Simulation summary

PBEsol run on HfZrO4 (space group Pc), interstitial Ge, an ordered alloy, in the lowest form on its migration path (remark: a rival form or path lies close; not checked against measurements) finished: lowest principal value of the force dipole tensor at defect charge q = 0 (positive when it dilates the crystal) = 8.7 eV, intermediate eigenvalue of the elastic dipole tensor in charge state 0 (positive for lattice expansion) = 19.9 eV, elastic dipole tensor, max. principal value (q = 0, > 0 for expansion) = 31.2 eV
scalar-relativistic r²SCAN run on two-atom system of uncharged C and Hg in free space, lowest electronic state found, head-on collision, by centre-of-mass energy (remark: not checked against measurements) finished: classical turning point at 1000 eV = 0.4571 Å, classical turning point at 3000 eV = 0.303 Å
rev-vdW-DF2 run on HCl(ads) on clean Ru(101̄0), coverage 1.09 per nm², reacted: split into Cl (on Ru) and H (on Ru), 1 Cl-H bond opened finished: shortest bond from adsorbate Cl to surface Ru = 2.40 Å
transition-state theory with Eckart tunneling on ωB97M-V//ωB97X-D3(BJ) run on the gas-phase reaction Hf(CH3)2Cp2 + Si(OH)(OSiH3)3 → Hf(OSi(OSiH3)3)(CH3)Cp2 + CH4, second reactant: a molecular model of a lone silanol; surface modeled: silica (remark: not checked against measurements; overstated, as the saddle lies below the reactants) finished: log10 of the bimolecular rate constant in cm³/(molecule·s) at 100 °C (high-pressure limit) = -19.0, log10 of the bimolecular rate constant in cm³/(molecule·s) at 200 °C (high-pressure limit) = -18.8, log10 of the bimolecular rate constant in cm³/(molecule·s) at 300 °C (high-pressure limit) = -18.7, log10 of the bimolecular rate constant in cm³/(molecule·s) at 400 °C (high-pressure limit) = -18.7
r²SCAN+rVV10 run on one Ni atom on free-standing pristine monolayer h-BN, where it lands finished: Bader charge of Ni = 0.16 e, Hirshfeld spin population of Ni, N↑ − N↓ = 0.01 μ_B, spin moment of the whole cell (N↑ − N↓) = 0 μ_B, shortest Ni-N distance = 1.84 Å, shortest Ni-B distance = 2.28 Å
r2SCAN run on Sr/Zr co-doped zinc-blende GaN (16.7% Sr and 16.7% Zr, as fractions of cation sites), stress-free, one quasi-random Ga32Sr8Zr8N48 cell (remark: not checked against measurements) finished: a-axis length = 4.751 Å
HSE06 on r²SCAN geometries run on amorphous Ga-Zn oxide (Ga:Zn = 1:2), H atom (neighbours Zn at 1.81 Å (which has 4 O); nearest O at 2.17 and 2.25 Å) with the most spin in its sphere at interstitial H (charge 0; as H on metal; nearest metals Zn at 1.8 Å, Zn at 2.3 Å, Zn at 2.4 Å, Ga at 2.7 Å and Ga at 2.8 Å) (remark: a learned potential made the glass; the structure isn't a minimum in HSE06; this form is never the stable one in HSE06) finished: ¹H isotropic hyperfine parameter a = 1046 MHz, ¹H A-tensor principal value (smallest by absolute value) = 1039 MHz, ¹H hyperfine interaction along the principal axis of second-strongest coupling = 1048 MHz, principal hyperfine parameter A_ii of ¹H (largest in magnitude) = 1051 MHz
HSE06 on r²SCAN geometries run on amorphous In-Ga-Zn oxide (In:Ga:Zn = 1:2:1), Ga atom (bonded to 4 O at 1.79 to 1.90 Å) (the lower in coupling of 2 such), defect-free, quenched sample 1 (remark: such values missed their lab check; a learned potential made the glass; the sign means little, as η is near 1) finished: quadrupole interaction constant C_Q of the ⁷¹Ga nucleus = 18.3 MHz
HSE06 (relaxed in HSE06) run on N on O's site in amorphous In-Ga-Zn oxide (In:Ga:Zn = 2:3:1), at an O site originally bonded to Ga at 1.86 Å, Zn at 2.05 Å, In at 2.10 Å, In at 2.30 Å (remark: a learned potential made the glass; not checked against measurements, and a related check on crystals missed; the RPA puts such levels lower in energy; one site in one model) finished: transition level (+1/−1) below E_c = 0.82 eV
r²SCAN+rVV10 run on hydroxylated (101) surface of α-cristobalite SiO₂ with 4.9 single silanol groups nm⁻², etch step (*CH2)2(*O)SiF + HF(g) → (*CH2)(*O)SiF2 + *CH3 (HF breaking the Si-C back bond; CH2 in place of two of the site's O neighbours), 1.63 nm² cell finished: zero-point energy contribution to the activation energy from the adsorbed state = -0.10 eV, zero-point energy correction to the transition-state energy, relative to the separated reactants = -0.03 eV, zero-point vibrational energy correction to the adsorption energy before reaction = 0.08 eV, zero-point energy correction to the reaction energy, from separated reactants to product = 0.12 eV
RPBE run on tantalum disilicide (space group P6₂22), Cl-on-Si substitution (remark: not checked against measurements) finished: defect formation energy relative to the lowest-energy Cl site at the Ta-rich limit where a native defect becomes spontaneous = 0.00 eV, defect formation energy relative to the lowest-energy Cl site at the Si-rich limit where a native defect becomes spontaneous = 1.22 eV, relative formation energy of Cl (most stable site = 0) at chemical potentials midway between the two limits = 0.00 eV
rev-vdW-DF2 run on Al(CH₃)₃F on Al/Ir-terminated IrAl(110) (remark: this method missed its lab check) finished: formation energy relative to Al(s), CH₄(g), HF(g) and H₂(g) = -1.22 eV
HSE06 on r²SCAN geometries run on a-InGaZnO (In:Ga:Zn = 1:3:2), O atom (of a hydroxyl; neighbours Zn at 2.00 Å (which has 4 O), Zn at 2.06 Å (4 O), In at 2.26 Å (5 O); H at 1.000 Å; 1.0 Å from the defect) at interstitial H (charge +1; as a hydroxyl; nearest metals Zn at 2.5 Å, In at 2.5 Å, Ga at 2.5 Å, Zn at 2.6 Å and In at 2.7 Å) (remark: such values missed their lab check; a learned potential made the glass) finished: NQCC C_Q for ¹⁷O = -2.81 MHz, quadrupolar asymmetry = 0.84
PBEsol run on Mo5 cluster adsorbed on clean TaC(100), unreacted with the surface (remark: the same calculation in r2SCAN+rVV10 missed its lab check) finished: energy of the heaped or upright form less the flat-lying form = -0.16 eV
PBEsol ΔSCF on r²SCAN+rVV10 geometries run on distorted cubic TaN(100) without adsorbates, surface Ta atom (bonded to 5 N, and to Cl of the adsorbate; 0.6 Å below the adsorbate-free surface's top heavy atom; one of 3 alike) beside reacted SiHCl3 (split into Cl2HSi (on Ta) and Cl (on Ta)), coverage 0.65 per nm² (remark: its lab check passed, but had no case like this; the thin slab distorts; the surface is metastable, as it has a lower form; the slab is probably too thin, so it may be 0.4 eV off; its calibration, in a metal, may not carry over; other products may be lower) finished: Fermi-referenced Ta 4f7/2 XPS binding energy calibrated to a single measured peak = 23.85 eV
RPBE//r²SCAN+rVV10 run on ScF3(100) at its sixfold site, reaction ScI* + F* + SiI4(g) → ScI2* + SiFI3(g) at a top Sc atom (originally bonded to 6 F), 1.62 nm² cell (remark: not checked against measurements) finished: ligand uptake energy (negative = exothermic) = -0.21 eV